Calculated properties

With DFT (PBE), we obtain for the (100) surface of LiCu3 in I4/mmm (3.6 Å film) (remark: doubtful) an electronic density of states near the Fermi level (within about 0.2 eV) of 0.268 states/eV per atom.